tetragonal BaYSe$_{2}$Cl (P4/mmm) by PET-MAD-S 1.6+D3(BJ) (machine-learned potential) -> lowest Γ-point phonon frequency excluding acoustic modes (imaginary reported as negative) -48.84 1/cm
Co2NiPt2 (R3m) by PBEsol -> density of electronic states g(E) within roughly 0.2 eV on either side of the Fermi level 1.738 states/eV per atom, spin polarization near E$_{F}$ -75.05 %, highest spin magnetic moment among all atomic sites 1.945 μB
orthorhombic ZrRhPdCu (Pmmm) by HSE06 -> density of electronic states g(E) within roughly 0.2 eV on either side of the Fermi level 0.148 states/eV per atom
SrPd2In (R-3m) by SevenNet-l3i5 (machine-learned potential) -> lowest Γ-point phonon frequency excluding acoustic modes (imaginary reported as negative) 49.32 1/cm
orthorhombic CdSnAs$_{2}$ (cadmium tin arsenide) (Pmn2$_{1}$) by r2SCAN+rVV10 (remark: doubtful: it includes the strain energy of another functional's geometry) -> ΔE relative to the I-42d configuration 50.89 meV atom⁻¹
Ba10N4SeS3 (P1) by HSE06 -> θ$_{D}$ from the mean sound velocity 182.4 K
tetragonal LaAgTiO$_{4}$ (P4/nmm), under 9 GPa pressure by HSE06 -> theoretical band gap 3.3 eV
rhombohedral Au$_{2}$CuIn$_{4}$ (R-3m) by PBEsol (remark: without LO-TO splitting) -> highest Γ-point phonon frequency 216 1/cm
tetragonal In$_{4}$SbSe$_{3}$ (I4/mmm), -1% equibiaxial strain in (001) by PBEsol -> density of electronic states g(E) within roughly 0.2 eV on either side of the Fermi level 0.364 states/eV per atom, ΔE vs. the undeformed cell 1.845 meV atom⁻¹, average in-plane normal stress (+ tensile, − compressive) -1.206 GPa
cubic NbRu$_{7}$ (Fm-3m) by WC (remark: doubtful) -> density of electronic states g(E) within roughly 0.2 eV on either side of the Fermi level 0.949 states/eV per atom
orthorhombic CN (Pnnm), under 4 GPa pressure by TASK (remark: doubtful: the k-points may have missed a band edge, or a crossing of bands) -> m$_{e}$* 0.84 m_e
orthorhombic Co$_{5}$Al$_{7}$ (Amm2) by PBEsol -> cell parameter a 3.584 Å, unit cell dimension b 5.332 Å, lattice constant c 15.68 Å, mass density 5.359 g/cm³, mean NN distance 2.425 Å, d$_{min}$(Al–first shell) 2.349 Å